DFT results

AgPd4Sc3 (R-3m, #166); r2SCAN; worst-axis resistivity scaling figure of merit ρ_0 × λ: 11.1 ×10⁻¹⁶ Ω m²
Y4AuSeS2 (P2/m); r2SCAN; bare plasma frequency ω_pl: 3.21 eV; square root of the mean-square Fermi velocity: 4.08 ×10⁵ m/s; ρλ: 21.0 ×10⁻¹⁶ Ω m²; minimum unscreened plasma frequency: 2.75 eV; ħω_p (max): 3.60 eV; ρ_0λ along the best axis: 17.4 ×10⁻¹⁶ Ω m²
Ni6LiSi6 (P6/mmm, #191); r2SCAN; imaginary part of the interband dielectric function at 0.5 eV: 69; imaginary part of the interband dielectric function at 0.75 eV: 42; imaginary part of the interband dielectric function at 1 eV: 28; imaginary part of the interband dielectric function at 1.25 eV: 20; imaginary part of the interband dielectric function at 1.5 eV: 21; imaginary part of the interband dielectric function at 2 eV: 14
chromium germanium carbide MAX phase (P6_3/mmc, #194); r2SCAN; free-carrier plasma energy without interband screening: 3.45 eV; minimum unscreened plasma energy over polarizations: 3.02 eV; percentage of solar radiation absorbed by an opaque slab: 47 %; daylight transmittance of a 10 nm film: 24 %; average imaginary part of the interband relative permittivity (800–2500 nm): 28
YLa3Se6 (P2_1/c, #14); r2SCAN+rVV10 shifted to the HSE06 gap; refractive index n for 589 nm light polarised normal to (001): 2.73; refractive index n along [100] at λ = 589 nm: 2.75; RI at 589 nm (along b): 2.84
TaFePd6 (P4/mmm); r2SCAN; bare plasma frequency ω_pl: 2.09 eV; square root of the mean-square Fermi velocity: 2.58 ×10⁵ m/s; ρλ: 34.4 ×10⁻¹⁶ Ω m²; minimum unscreened plasma frequency: 1.96 eV; ħω_p (max): 2.32 eV; ρ_0λ along the best axis: 29.2 ×10⁻¹⁶ Ω m²
C20H14Br2O2 (P-1); r2SCAN+rVV10 shifted to the HSE06 gap; refractive index at 589 nm for light polarized at 34° to b: 1.72; refractive index at 4° from [001] at a wavelength of 589 nm: 1.94; principal refractive index at 589 nm (38° from a): 2.05
Na3Tl3FeO8 (C2/m); r2SCAN; density of states effective mass for electrons: 0.49 m0; conduction-band effective DOS at 300 K: 8.6e+18 cm^-3; separation between the lowest conduction band and the next one of the same spin: 0.58 eV; hole mass: 2.5 m0; hole density-of-states effective mass: 3.7 m0; effective density of states at the valence band edge at 300 K: 1.8e+20 cm^-3
Al9Pd4La11 (Cmmm, #65); r2SCAN; zz component of the Pd electric-field-gradient tensor in its principal axis system: 17.9 ×10²¹ V/m²; EFG asymmetry parameter η at the Pd site: 0.50; absolute value of eQV_zz/h at the palladium nucleus: 286 MHz; Pd NQR frequency ν_NQR (highest line): 82.2 MHz
Ho5Sb3 (P63/mcm); r2SCAN+rVV10; compression modulus: 76 GPa
C6H4BClF3NO2 (C2/c, #15); r2SCAN+rVV10; oxygen 2p occupation number per atom: 4.9; occupied O 2p band center relative to the valence band maximum: -3.29 eV; nitrogen 2p occupation number per atom: 3.6; occupied N 2p band center relative to the valence band maximum: -3.74 eV; chlorine 3p occupation number per atom: 5.1; occupied Cl 3p band center relative to the valence band maximum: -2.44 eV
C20H20N2NiO10 (P-1, #2); r2SCAN+rVV10; carbon 2p occupation number per atom: 2.6; occupied C 2p band center relative to the valence band maximum: -5.05 eV; oxygen 2p occupation number per atom: 4.8; occupied O 2p band center relative to the valence band maximum: -4.17 eV